| Formula | Symmetry | Case | Functional | Mean distance to the closest neighbouring atom [Å] | avg. NN distance at the Ti site (6 neighbors) [Å] |
|---|---|---|---|---|---|
| ScTi2N3 | P-3m1 | on the lattice of ScHf2N3 | DFT (r2SCAN) | 2.243 | 2.233 |